DFT results

LaRuPN [P4/nmm]; r²SCAN; average Bader volume per La atom 20.2 Å³; average Bader volume per Ru atom 16.0 Å³; average Bader volume per P atom 11.6 Å³; average Bader volume per N atom 16.0 Å³